Simulation summary

According to ωB97M-V/SMD//B3LYP-D4, the aqueous reaction H15FSi10 (SMILES F[Si]12[SiH2][SiH]3[SiH2][SiH]([SiH2][SiH]([SiH2]3)[SiH2]1)[SiH2]2) + NH2OH → H18FNOSi10 (SMILES NO[Si]1(F)[SiH2][SiH]2[SiH2][SiH]([SiH3])[SiH2][SiH]([SiH2]2)[SiH2]1) (solutes in molecular (undissociated) form, 1 M in pure water, implicit solvation only) (remark: checked against only a few measurements) has a Gibbs energy of reaction at 25 °C of -55.5 kJ/mol and an electronic energy of reaction of -93.5 kJ/mol.
At the rev-vdW-DF2 level, an ordered monolayer of the sulfonic acid C12H26O3S (R-SO3H → RSO3* + H*, R = dodecyl, H* on a surface anion) on bare AlN(10-10) (3.24 molecules per nm², 1 per cell) shows a number of gauche bonds in the tails of 0 per cell, a mean number of bonds to the surface of 2 per molecule and a mean bond length from the molecule's O to the surface's Al of 1.89 Å.
According to r²SCAN, a Zn atom (bonded to 4 O; 3.26 Å from the defect) at an O vacancy (charge 0; the missing O was bonded to 2 Ga and 1 Zn; nearest metals Ga at 1.5 Å, Ga at 1.6 Å, Zn at 2.3 Å, Zn at 3.3 Å and Ga at 3.6 Å) in amorphous gallium zinc oxide with an atomic Ga:Zn ratio of 1:1 (remark: not checked against measurements; a learned potential made the glass; with the core hole its sign may differ) has an initial-state Zn 1s binding-energy shift (relative to its element's mean in the defect-free film) of 0.18 eV and an initial-state Zn 1s binding-energy shift (relative to the same atom without the defect) of 0.15 eV.
According to HSE06 ΔSCF on r2SCAN+rVV10 geometries, a C atom (in C2H6N; bonded to 3 H and N; one of 2 alike) of reacted Ti(NMe2)4 (split into C6H18FN3Ti (with F from the slab, with no bond to the surface) and C2H6N (on Si)) on Si(100)-(2×1), with one F on each dimer atom (coverage 0.85 per nm²) (remark: not checked against measurements; other products may be lower) has a core-level C 1s binding-energy shift (relative to C bonded to 3 H and N in gaseous Ti(NMe2)4, a mean over 8 such atoms) of 0.37 eV.
At the r2SCAN+rVV10 level, the reaction Cd* + 2 F* + H(Me2amd)(g) → Cd vacancy + CdF(Me2amd)(g) + HF(g) (Me2amd = N,N'-dimethylacetamidinate) at a top Cd atom (originally bonded to 7 F) on CdF2(111) (1.50 nm² surface cell) (remark: this method missed its lab check on which materials etch) shows an overall reaction energy per atom removed of 4.64 eV.
According to PBEsol on r2SCAN geometries, an extra Sr atom in organosilicate glass (SiCOH) with one methyl group to three Si (mean over cells' lowest sites) (remark: not checked against measurements; the glass is a bond-switching model) has a transition level above valence band (+2/0) of 3.42 eV.
At the r2SCAN on HSE06 geometries level, V_Si-V_O in ZrSiO4 (I41/amd) (charge -3, spin 1/2, about Cs symmetry, nucleus: O with 1 Si at 1.60 Å and 2 Zr at 2.12 to 2.26 Å, 5.82 Å from the atom with the most spin) shows a quadrupole coupling eQVzz/h of ¹⁷O of -2.50 MHz and a net spin on the atom (in its Voronoi cell) of 0.007 electrons.
At the r²SCAN level, an O atom (bonded to 3 In and 1 Zn; 3.67 Å from the defect) at an O vacancy holding one H (charge -1; as H on metal; the missing O was bonded to 1 In and 3 Zn; nearest metals Zn at 1.8 Å, Zn at 2.0 Å, Zn at 2.2 Å, In at 2.7 Å and Zn at 3.0 Å) in amorphous In-Zn oxide (In:Zn = 1:5) (remark: not checked against measurements; a learned potential made the glass; it may ionize in a larger cell; metals trap two of the electrons, and in HSE06 such forms are almost never as stable as charge +1; includes a lasting rearrangement of the glass; without the cell's charged background, about 0.2 eV higher per unit of positive charge; with the core hole its sign may differ) shows an initial-state O 1s binding-energy shift (relative to its element's mean in the defect-free film) of -0.11 eV and an initial-state O 1s binding-energy shift (relative to the same atom without the defect) of 0.00 eV.